Computed values

crystal & symmetry & theory & remark & V_avg (RPA, vs. Li, lower cutoff 1.5 V) [V] \\
\hline
Bi4Ti3O12 & I4/mmm & the RPA on a reaction (on r²SCAN's orbitals, with some energies from r²SCAN) & from its rivals & 2.19 \\